| compound | symmetry | case | functional | result | experiment |
|---|---|---|---|---|---|
| wurtzite magnesium monoxide | P63mc | +1% equibiaxial strain in (10-10) | DFT-PBE | lowest Γ-point phonon frequency excluding acoustic modes (imaginary reported as negative) 181.5 cm-1; average high-frequency dielectric constant 2.990 | unstrained MgO (cubic, Fm-3m): electronic permittivity 2.964 |
| CoPt3Si8 | R-3m | - | PET-OMat-S (machine-learned potential) | incompressibility 145 GPa | - |
| ordered Cs0.75Rb0.25Cl | Cmmm | - | PET-OMat-S (machine-learned potential) | formation enthalpy -2.06 eV per atom | - |
| cadmium diiodide | - | two-dimensional crystal | DFT-PBEsol | electron affinity (EA) 3.86 eV | - |